First-principles data

O8ScTa2Y in No. 5, P substitutional on O (P(O)) (site 4 of 4), 1 in 16
functional: DFT-PBEsol
substitution energy: 7.33 eV

Au2In2Pd3Sn in No. 160, (11-20) slab, 11.1 Å film
functional: DFT-r2SCAN
work function: 4.52 eV

Ni3Ti2 in No. 12
functional: r2SCAN+rVV10
calculated band gap: 0.00 eV

Cu8Ni in No. 139, Mn substitutional on Cu (Mn(Cu)) (next to 10 Cu and 2 Ni), 1 in 24
functional: SOGGA
remark: doubtful: it includes the strain energy of another functional's geometry
substitution energy: 0.34 eV

FeRuTi6, (100)-cut slab, about 11 Å thick ({110} on the underlying tetragonal axes)
functional: HISS
work function: 4.24 eV

MgHfZrAg in P4mm
functional: DFT-HSE06
remark: doubtful: it includes the strain energy of another functional's geometry
energy of formation: -0.12 eV per atom

BaGeSi in No. 198
functional: DFT-PBEsol
volume: 26.1 Å³ per atom

Ba2Cu5LaS6 in No. 12, Sb substitutional on S (Sb(S)) (3-fold site), 1 in 12
functional: DFT-PBEsol
remark: doubtful: it relaxed to a cell whose proportions differ from the given one's by over 8%
calculated widest gap near the Fermi level: 0.421 eV
calculated gap between filled and empty levels: 0.000 eV

AlCu4La2Sn3 in No. 115
functional: DFT-r2SCAN
density of states within about 0.4 eV of the Fermi level: 0.374 states/eV per atom

α-cristobalite SiO2 in P41212, Au substituting for Si, 25% Au
functional: RS-DDH
remark: doubtful: the run may have ended in a false, metastable or unconverged electronic or spin state
calculated widest gap near the Fermi level: 3.352 eV
calculated gap between filled and empty levels: 0.000 eV
largest spin moment on one atom: 0.248 μB
lab value: undoped SiO2 (quartz, P3121): band gap 9.3 eV (single crystal, 298 K, indirect)

NiSiZr in No. 62
functional: DFT-r2SCAN
density of states within about 0.4 eV of the Fermi level: 0.426 states/eV per atom

GeOSe2Sr in No. 19, (100) slab, 4.6 Å film
functional: r2SCAN+rVV10
ionization potential: 5.72 eV

Ni2CuAl4 in R-3m
functional: DFT (LDA)
remark: doubtful: it includes the strain energy of another functional's geometry
energy of formation: -0.51 eV per atom

Ba15Bi4LaSe8 in No. 6
functional: DFT-r2SCAN
density of states within about 0.4 eV of the Fermi level: 0.680 states/eV per atom

IrTa8 in No. 139
functional: DFT-HSE06
density of states within about 0.4 eV of the Fermi level: 0.751 states/eV per atom

pyroxene-type FeGeO3, (001) slab, 7.5 Å film
functional: DFT-HSE06
remark: doubtful: it includes the strain energy of another functional's geometry
surface energy: 1.19 J/m²

GaAl3N3P in Cm, neutral O interstitial, 32-atom cell, from the pure elements
functional: r2SCAN+D4
defect formation energy: -1.24 eV

K2Na2O4Th in No. 12, (001) slab, 21.3 Å film
functional: DFT-PBEsol
surface energy: 0.30 J/m²

Ca2GeP2 in Cmc21, neutral P interstitial, 30-atom cell, from the pure elements
functional: DFT-r2SCAN
defect formation energy: 1.34 eV

BaPdSr3 in No. 221, neutral Pd monovacancy (V(Pd)), 35-atom cell, from the pure elements
functional: DFT-PBEsol
defect formation energy: 1.05 eV

C3Nb4Ta2 in No. 8
functional: mBEEF
density of states within about 0.4 eV of the Fermi level: 0.388 states/eV per atom

IrLi2Mg in No. 69
functional: TM
volume: 14.1 Å³ per atom

MoNTa in No. 8, (010) slab, 7.3 Å film
functional: DFT (LDA)
work function: 4.21 eV

Nb2PtS4Se2 in No. 12, neutral antisite Pt on the S sublattice (Pt(S)) (next to 3 Nb), 27-atom cell
functional: DFT-r2SCAN
density of states within about 0.4 eV of the Fermi level: 0.160 states/eV per atom